{"formula": "Tl₄AtBr₃", "sg": "#65", "xc": "r²SCAN shifted to the HSE06 gap+SOC", "theoretical absorption onset relative to the band gap [eV]": 0.20, "direct-transition absorption onset at α = 10 × 10⁴ cm⁻¹ [eV]": 2.74, "direct absorption coefficient at 589 nm [per μm]": 1.7, "ideal solar cell efficiency for a 0.5 μm thick absorber with direct absorption only [%]": 20.8}
{"formula": "Ca₆Bi₃P", "sg": "#12", "xc": "r²SCAN shifted to the HSE06 gap+SOC", "theoretical absorption onset relative to the band gap [eV]": 0.16, "direct-transition absorption onset at α = 10 × 10⁴ cm⁻¹ [eV]": 1.62, "direct absorption coefficient at 589 nm [per μm]": 28, "ideal solar cell efficiency for a 0.5 μm thick absorber with direct absorption only [%]": 25.6}
{"formula": "Cs₃Tm₃PaS₈", "sg": "#166", "xc": "r²SCAN+rVV10 shifted to the HSE06 gap", "remark": "4f levels left out", "theoretical absorption onset relative to the band gap [eV]": 0.40, "direct-transition absorption onset at α = 10 × 10⁴ cm⁻¹ [eV]": 4.64, "direct absorption coefficient at 589 nm [per μm]": 0.91, "ideal solar cell efficiency for a 0.5 μm thick absorber with direct absorption only [%]": 13.6}
{"formula": "TlInSnBr6", "sg": "P312", "xc": "r²SCAN+rVV10 shifted to the HSE06 gap", "theoretical absorption onset relative to the band gap [eV]": 0.49, "direct-transition absorption onset at α = 10 × 10⁴ cm⁻¹ [eV]": 3.94, "direct absorption coefficient at 589 nm [per μm]": 0.00, "ideal solar cell efficiency for a 0.5 μm thick absorber with direct absorption only [%]": 3.7}
{"formula": "Na5RuO5", "sg": "C2/m", "xc": "r²SCAN shifted to the HSE06 gap", "theoretical absorption onset relative to the band gap [eV]": 1.05, "direct-transition absorption onset at α = 10 × 10⁴ cm⁻¹ [eV]": 2.87, "direct absorption coefficient at 589 nm [per μm]": 0.083, "ideal solar cell efficiency for a 0.5 μm thick absorber with direct absorption only [%]": 8.7}
{"formula": "KAgCoCl₆", "sg": "#5", "xc": "r²SCAN+U+rVV10 shifted to the HSE06 gap", "theoretical absorption onset relative to the band gap [eV]": 0.20, "direct-transition absorption onset at α = 10 × 10⁴ cm⁻¹ [eV]": 1.96, "direct absorption coefficient at 589 nm [per μm]": 20, "ideal solar cell efficiency for a 0.5 μm thick absorber with direct absorption only [%]": 28.8}
{"formula": "C₁₄H₁₀Hg₂S₂", "sg": "#2", "xc": "r²SCAN+rVV10 shifted to the HSE06 gap", "theoretical absorption onset relative to the band gap [eV]": 0.08, "direct-transition absorption onset at α = 10 × 10⁴ cm⁻¹ [eV]": 2.55, "direct absorption coefficient at 589 nm [per μm]": 0.00, "ideal solar cell efficiency for a 0.5 μm thick absorber with direct absorption only [%]": 13.0}
{"formula": "Ag₂AlSbS₄", "sg": "#1", "xc": "r²SCAN shifted to the HSE06 gap", "theoretical absorption onset relative to the band gap [eV]": 0.34, "direct-transition absorption onset at α = 10 × 10⁴ cm⁻¹ [eV]": 2.77, "direct absorption coefficient at 589 nm [per μm]": 0.00, "ideal solar cell efficiency for a 0.5 μm thick absorber with direct absorption only [%]": 14.6}
{"formula": "SrAg2GeSe2S2", "sg": "C2", "xc": "r²SCAN shifted to the HSE06 gap", "theoretical absorption onset relative to the band gap [eV]": 1.32, "direct-transition absorption onset at α = 10 × 10⁴ cm⁻¹ [eV]": 3.13, "direct absorption coefficient at 589 nm [per μm]": 0.42, "ideal solar cell efficiency for a 0.5 μm thick absorber with direct absorption only [%]": 9.0}
{"formula": "MnScSe₃", "sg": "#12", "xc": "r²SCAN shifted to the HSE06 gap", "theoretical absorption onset relative to the band gap [eV]": 0.65, "direct-transition absorption onset at α = 10 × 10⁴ cm⁻¹ [eV]": 1.22, "direct absorption coefficient at 589 nm [per μm]": 23, "ideal solar cell efficiency for a 0.5 μm thick absorber with direct absorption only [%]": 3.2}
{"formula": "RbAsPo₂", "sg": "#166", "xc": "r²SCAN+rVV10 shifted to the HSE06 gap", "theoretical absorption onset relative to the band gap [eV]": 0.22, "direct-transition absorption onset at α = 10 × 10⁴ cm⁻¹ [eV]": 1.07, "direct absorption coefficient at 589 nm [per μm]": 62, "ideal solar cell efficiency for a 0.5 μm thick absorber with direct absorption only [%]": 8.3}
{"formula": "LiSr₂GeH", "sg": "#11", "xc": "r²SCAN shifted to the HSE06 gap", "theoretical absorption onset relative to the band gap [eV]": 0.24, "direct-transition absorption onset at α = 10 × 10⁴ cm⁻¹ [eV]": 1.57, "direct absorption coefficient at 589 nm [per μm]": 38, "ideal solar cell efficiency for a 0.5 μm thick absorber with direct absorption only [%]": 26.2}
{"formula": "ZnGa₂Se₃S", "sg": "#1", "xc": "r²SCAN shifted to the HSE06 gap", "theoretical absorption onset relative to the band gap [eV]": 0.04, "direct-transition absorption onset at α = 10 × 10⁴ cm⁻¹ [eV]": 3.57, "direct absorption coefficient at 589 nm [per μm]": 0.00, "ideal solar cell efficiency for a 0.5 μm thick absorber with direct absorption only [%]": 7.8}
{"formula": "Rb₅NaO₂Se", "sg": "#123", "xc": "r²SCAN+rVV10 shifted to the HSE06 gap", "theoretical absorption onset relative to the band gap [eV]": 0.07, "direct-transition absorption onset at α = 10 × 10⁴ cm⁻¹ [eV]": 3.26, "direct absorption coefficient at 589 nm [per μm]": 4.8, "ideal solar cell efficiency for a 0.5 μm thick absorber with direct absorption only [%]": 25.6}
{"formula": "Ca₂MnAs₂", "sg": "#72", "xc": "r²SCAN shifted to the HSE06 gap", "theoretical absorption onset relative to the band gap [eV]": 0.31, "direct-transition absorption onset at α = 10 × 10⁴ cm⁻¹ [eV]": 2.38, "direct absorption coefficient at 589 nm [per μm]": 0.23, "ideal solar cell efficiency for a 0.5 μm thick absorber with direct absorption only [%]": 16.4}
{"formula": "SrMn₆O₁₁", "sg": "#36", "xc": "r²SCAN+U shifted to the HSE06 gap", "theoretical absorption onset relative to the band gap [eV]": 0.03, "direct-transition absorption onset at α = 10 × 10⁴ cm⁻¹ [eV]": 2.03, "direct absorption coefficient at 589 nm [per μm]": 19, "ideal solar cell efficiency for a 0.5 μm thick absorber with direct absorption only [%]": 28.9}
{"formula": "CsCrSn₂Br₈", "sg": "#2", "xc": "r²SCAN+U+rVV10 shifted to the HSE06 gap", "theoretical absorption onset relative to the band gap [eV]": 0.26, "direct-transition absorption onset at α = 10 × 10⁴ cm⁻¹ [eV]": 3.59, "direct absorption coefficient at 589 nm [per μm]": 0.00, "ideal solar cell efficiency for a 0.5 μm thick absorber with direct absorption only [%]": 7.8}
{"formula": "Na₂Ca₃PaTe₆", "sg": "#12", "xc": "r²SCAN+rVV10 shifted to the HSE06 gap", "theoretical absorption onset relative to the band gap [eV]": 1.26, "direct-transition absorption onset at α = 10 × 10⁴ cm⁻¹ [eV]": 3.74, "direct absorption coefficient at 589 nm [per μm]": 0.00, "ideal solar cell efficiency for a 0.5 μm thick absorber with direct absorption only [%]": 3.5}
{"formula": "SnGe6Se8", "sg": "R-3", "xc": "r²SCAN+rVV10 shifted to the HSE06 gap", "theoretical absorption onset relative to the band gap [eV]": 0.15, "direct-transition absorption onset at α = 10 × 10⁴ cm⁻¹ [eV]": 1.48, "direct absorption coefficient at 589 nm [per μm]": 21, "ideal solar cell efficiency for a 0.5 μm thick absorber with direct absorption only [%]": 25.0}
{"formula": "CaPbSn₂S₄", "sg": "#10", "xc": "r²SCAN+rVV10 shifted to the HSE06 gap", "theoretical absorption onset relative to the band gap [eV]": 0.22, "direct-transition absorption onset at α = 10 × 10⁴ cm⁻¹ [eV]": 1.71, "direct absorption coefficient at 589 nm [per μm]": 23, "ideal solar cell efficiency for a 0.5 μm thick absorber with direct absorption only [%]": 7.1}
{"formula": "NiCo3O8", "sg": "C2/m", "xc": "r²SCAN+U shifted to the HSE06 gap", "theoretical absorption onset relative to the band gap [eV]": 0.15, "direct-transition absorption onset at α = 10 × 10⁴ cm⁻¹ [eV]": 2.90, "direct absorption coefficient at 589 nm [per μm]": 0.00, "ideal solar cell efficiency for a 0.5 μm thick absorber with direct absorption only [%]": 9.4}
{"formula": "RbCdPuS₃", "sg": "#11", "xc": "r²SCAN+rVV10 shifted to the HSE06 gap", "theoretical absorption onset relative to the band gap [eV]": 0.21, "direct-transition absorption onset at α = 10 × 10⁴ cm⁻¹ [eV]": 3.46, "direct absorption coefficient at 589 nm [per μm]": 0.075, "ideal solar cell efficiency for a 0.5 μm thick absorber with direct absorption only [%]": 14.8}
{"formula": "AgHgRhF6", "sg": "P-31c", "xc": "r²SCAN shifted to the HSE06 gap", "theoretical absorption onset relative to the band gap [eV]": 0.42, "direct-transition absorption onset at α = 10 × 10⁴ cm⁻¹ [eV]": 3.61, "direct absorption coefficient at 589 nm [per μm]": 0.00, "ideal solar cell efficiency for a 0.5 μm thick absorber with direct absorption only [%]": 4.8}
{"formula": "PrY₃S₆", "sg": "#11", "xc": "r²SCAN shifted to the HSE06 gap", "remark": "4f levels left out", "theoretical absorption onset relative to the band gap [eV]": 0.67, "direct-transition absorption onset at α = 10 × 10⁴ cm⁻¹ [eV]": 3.79, "direct absorption coefficient at 589 nm [per μm]": 0.033, "ideal solar cell efficiency for a 0.5 μm thick absorber with direct absorption only [%]": 9.5}